## (2×2)-O/Ru(0001) (0.25 ML, hcp hollow), surface Ru atom (bonded to 9 Ru, and to S of the adsorbate; 1.2 Å below the adsorbate-free surface's top heavy atom) beside intact adsorbed HexSH, coverage 0.99 per nm²
PBEsol ΔSCF on r²SCAN+rVV10 geometries results
remark: its lab check passed, but had no case like this
binding energy Eb of the ruthenium 3d5/2 level with respect to the Fermi energy after calibration to one experimental line: 279.70 eV
ruthenium 3d5/2 core-electron binding energy shift (ΔCEBE) from the same level in the substrate: -0.29 eV